DFT results

According to r2SCAN, CaCu4Zn8 intermetallic [I4/mmm] has a 3d orbital population per Cu atom (occupied states) of 9.8, a centre of gravity of the occupied Cu 3d states with respect to the Fermi energy of -3.40 eV, a 3d orbital population per Zn atom (occupied states) of 10 and a centre of gravity of the occupied Zn 3d states with respect to the Fermi energy of -7.61 eV.
According to r²SCAN+rVV10, C10H9ClN2O [P-1] has a 2p orbital population per C atom (occupied states) of 2.7, a centroid of the occupied C 2p PDOS (E_VBM = 0) of -5.28 eV, a 1s orbital population per H atom (occupied states) of 0.6, a centroid of the occupied H 1s PDOS (E_VBM = 0) of -6.27 eV, a 2p orbital population per O atom (occupied states) of 4.7 and a centroid of the occupied O 2p PDOS (E_VBM = 0) of -3.47 eV.